Computed values

crystal  space group  system  method  result
MnGa2O4  Fd-3m  (100) surface  HSE06, as a correction to r2SCAN+rVV10  ionisation energy by HSE06 5.90 eV; electron affinity by HSE06 at the most stable face 2.68 eV
La2O2(O2)  C2/m, #12  Cl_i  the study of a defect (r2SCAN, against HSE06's band edges, with one trapped carrier's self-interaction removed)  defect's formation energy in mid-gap, under the growth that favours it 2.32 eV; interstitial's formation energy in mid-gap, from its element 0.78 eV
Ba3Pb2MgO8  Pm, #6  (010) surface  r²SCAN  surface energy 0.77 J/m2
NbO  Pm-3m, #221  V_O×, O-rich  r²SCAN  defect formation energy 6.08 eV